formula	system	functional	remark	result
theta-Al2O3	H interstitial defect, total magnetic moment 0 μB for q = +1 and 1 μB for q = 0	DD-r2SCAN	one charge is never the lowest (negative U); from an extrapolated curve; such barriers missed their lab check, and real ones can be far lower	classical barrier to electron trapping by the defect in charge state +1, from configuration-coordinate curves 0.08 eV; E_b (Marcus), electron capture, q = +1 0.17 eV; Marcus barrier for hole capture in charge state 0 0.57 eV
O vacancy with added S near the amorphous Al2O3/amorphous In3GaZn2O8 interface	in the amorphous In3GaZn2O8, 0.4 Å away from interface 1	TASK	one site in one model; the glass itself may hold the carrier; the passivant doesn't stay bonded at the defect; includes a wider rearrangement of the stack; an unsure charge correction; its depth differs with its charge; the same calculation in HSE06 missed its lab check	E_t − E_v (+6/+4), a-In3GaZn2O8 1.23 eV; E_t − E_v (+6/0), a-In3GaZn2O8 0.97 eV
ZnSe	Re-for-Zn substitution	DD-RSH-CAM	a charge may not be stable	highest stable defect charge state 3 e
wurtzite (B4) ZnO with a bare (10-10) surface	surface Zn atom (bonded to 3 O, and to N of the adsorbate; 0.3 Å above the adsorbate-free surface's top heavy atom) beside the adsorbed product of the step SiH3* → SiH2* + H* (earlier: SiH3(NiPr2) dissociates at its bond to NiPr2), θ = 0.75 nm⁻²	PBEsol ΔSCF on r2SCAN+rVV10 geometries	its lab check passed, but had no case like this; its calibration, in a metal, may not carry over; the product may have lower forms	binding energy E_b of the zinc 2p3/2 level with respect to the vacuum level of the surface without adsorbates (calibrated to one measured line) 1026.77 eV